Calculations on Pb3SrTa2O9 in P-3m1 with TPSS (remark: doubtful) yield a mean electron mass of 0.51 electron masses.

Calculations on NaCaIrH6 in P4/nmm (+1.6% biaxial strain in the (001) plane) with DFT (PBEsol) yield a mean electron mass of 0.53 electron masses.

With DFT-LDA, we obtain for Ga4Te2SeS in R3m, No. 160 a mean electron mass of 0.10 electron masses.

With SG4, we obtain for Xe in P63/mmc, No. 194 (pressurized to 4 GPa) a mean electron mass of 0.30 electron masses.

Calculations on LiGaSe2 in I-42d (on the lattice of LiAlSe2) with DFT (PBEsol) yield a mean electron mass of 0.23 electron masses.

Calculations on Na2MgSiS4 in I-42m with DFT (PBEsol) yield a mean electron mass of 0.26 electron masses.

Calculations on Ga3N2P in R32, No. 155 with rVV10 yield a mean electron mass of 0.20 electron masses.

With r²SCAN+D4, we obtain for γ-MgH2 (uniaxially strained by +0.8% along [010]) a mean electron mass of 0.53 electron masses.

With SOGGA, we obtain for C4H5N3O2 in P1, No. 1 (uniaxially strained by +2% along [010]) a mean electron mass of 3.07 electron masses.

With PBEsol+D3, we obtain for RbAlSe2O8 in P-3m1, No. 164 (pressurized to 4 GPa) a mean electron mass of 0.48 electron masses.

With DFT (PBEsol), we obtain for RbCN in Pmmn, No. 59 a mean electron mass of 1.16 electron masses.

With DFT (PBEsol), we obtain for CaInGaTe4 in I-4, No. 82 a mean electron mass of 0.22 electron masses.